Simulation summary

Task: estimate the BLYP result for the (11-20) surface of Sc4IrCoNi2 in R-3m (11.1 Å film) (remark: doubtful: it includes the strain energy of another functional's geometry).
Answer: surface energy 1.2 J/m²

Q: What does r2SCAN meta-GGA give for the (101) surface of BaYCo4P4 in P4/mmm (3.5 Å film) (remark: doubtful)?
A: The surface energy is 1.3 J/m².

Task: estimate the r2SCAN meta-GGA result for a (010)-oriented surface of orthorhombic iridium monosilicide (4.9 Å film).
Answer: surface energy 2.1 J/m²

Task: estimate the HSE03 result for a (10-11)-oriented surface of SrAs$_2$O$_6$ in P6$_3$/mcm (3.9 Å film) (remark: doubtful: it includes the strain energy of another functional's geometry).
Answer: surface energy 0.6 J/m²

Task: estimate the BLYP result for a (110)-oriented surface of TaAu$_2$Cu in P4/mmm (6.2 Å film) (remark: doubtful: it includes the strain energy of another functional's geometry).
Answer: surface energy 1.2 J/m²

Task: estimate the DFT-LDA result for a (110)-oriented surface of ordered SrMg$_{0.5}$Zn$_{0.5}$ in P4/mmm (11.0 Å film) (remark: doubtful: it includes the strain energy of another functional's geometry).
Answer: surface energy 0.6 J/m²

Task: estimate the r2SCAN meta-GGA result for the (10-11) surface of Ni2AuIn4 in R-3m (3.6 Å film).
Answer: surface energy 0.8 J/m²

Task: estimate the DFT (PBEsol) result for a (100)-oriented surface of CaCo$_2$Si$_2$ in I4/mmm (11.5 Å film).
Answer: surface energy 2.0 J/m²

Task: estimate the HSEsol result for a (100)-oriented surface of LiSrBi in Pnma (4.0 Å film) (remark: doubtful: it includes the strain energy of another functional's geometry).
Answer: surface energy 0.6 J/m²

Task: estimate the HSE06 hybrid DFT result for a (001)-oriented surface of AgCu$_3$ in Imma (14.7 Å film) (remark: doubtful: it includes the strain energy of another functional's geometry).
Answer: surface energy 0.9 J/m²

Q: What does r2SCAN meta-GGA give for a (010)-oriented surface of ordered Cd$_{0.5}$Hg$_{0.5}$S in Pmc2$_1$ (21.5 Å film)?
A: The surface energy is 0.2 J/m².

Q: What does DFT (PBEsol) give for the (010) surface of ZrNbNiP in P21/m (3.6 Å film)?
A: The surface energy is 2.4 J/m².